Calculated properties

r2SCAN+rVV10 run on C6O3N6 [P63/m] finished: rms thermal displacement of C atoms parallel to c at 298 K = 0.158 angstrom, u_rms of C perpendicular to c at 298 K = 0.160 angstrom, rms thermal displacement of O atoms parallel to c at 298 K = 0.182 angstrom, u_rms of O perpendicular to c at 298 K = 0.173 angstrom, rms thermal displacement of N atoms parallel to c at 298 K = 0.196 angstrom, u_rms of N perpendicular to c at 298 K = 0.182 angstrom